At the rev-vdW-DF2 level, the loss of one H atom from adsorbed CH<sub>3</sub>CHCH<sub>2</sub> to the Ru(0001) surface, leaving CH<sub>3</sub>CHCH* and H* (remark: not checked against measurements) shows a reaction energy (each species adsorbed separately) of -0.37 eV.

According to r2SCAN on HSE06 geometries, the carbon–vacancy pair (v<sub>Si</sub>–C<sub>Si</sub>) in Si (charge +1, spin 1/2, about C3v symmetry, nucleus: Si with 4 Si at 2.35 to 2.36 Å, 6.16 Å from the atom with the most spin, mean of 3 alike) (remark: sensitive to the k-mesh; the isotropic part lacks core polarization) has an isotropic ²⁹Si hyperfine coupling a of -3.50 MHz and an axial ²⁹Si hyperfine coupling b (A∥ = a + 2b) of -1.27 MHz.